r2SCAN-D4/SMD//B3LYP-D4 predicts that the aqueous cleavage of the Si-O bond of SiF-O at a corner of the cage Si4O6, whose other corners bear H (a cluster model of SiO2) by water (helped by H3PO4) (3 further explicit waters, etchant at 1 mol/L, an alternative to the lowest path found, associative path) (remark: this method missed its lab check) has an effective activation Gibbs energy at 25 °C (maximum rise above the lowest preceding minimum, reactants included) of 35.0 kJ/mol.
HSE06 + transition-state theory with a kT/h prefactor predicts that an O vacancy near the interface of Al2O3 on 4H-SiC(0001) (2.9 Å into the amorphous Al2O3 from interface 1, the Si face, (0001), of 4H-SiC against Al2O3, total charge +1, reaction: H in the O vacancy → the vacancy + H on a nearby anion) (remark: one path at one site in one model; not checked against measurements) has a log10 of the ZPE-corrected forward rate constant in s⁻¹ at 125 °C of -14.3, a log10 of the ZPE-corrected forward rate constant in s⁻¹ at 400 °C of -2.9, a log10(k<sub>rev</sub>/s⁻¹) with zero-point energy correction at 125 °C of -0.1 and a log10(k<sub>rev</sub>/s⁻¹) with zero-point energy correction at 400 °C of 5.4.
rev-vdW-DF2//r2SCAN+rVV10 gives the etch step (*O)SiF3 + HF(g) + H2O(g) → *OH + H2O(g) + SiF4(g) (HF breaking the last Si-O back bond, with H2O as the proton's relay; once the site has reacted with 2 HF) on α-quartz SiO<sub>2</sub>(10-10) with 7.6 vicinal silanols per nm² (1.31 nm² cell) (remark: r2SCAN+rVV10 missed its lab check on barriers; a higher saddle may lie on the way; a lower path may exist; the saddle covers only a later part of the step) a forward barrier from the adsorbed state of 1.27 eV and an E(TS) − E(separated reactants) of 0.01 eV.
r²SCAN predicts that the recoil ejection of OH from the surface of hydroxylated wurtzite ZnO(0001), with 5.6 bridging OH per nm² (kick along the outward normal to the group OH as a whole, which has 3 O-Zn bonds to the surface and whose O lies 0.96 Å below the highest atom, 1.08 nm² cell at 0 K) has a mean O-Zn bond length between it and the substrate before the kick of 2.17 Å, a d(O-H) within the group, prior to the kick of 0.96 Å, a Σq_Bader of the group before the kick of -0.70 e, a q(O) of the kicked atom (Bader partitioning, before recoil) of -1.32 e and an average QTAIM charge of the Zn atoms directly bonded to it before the impulse of 1.31 e.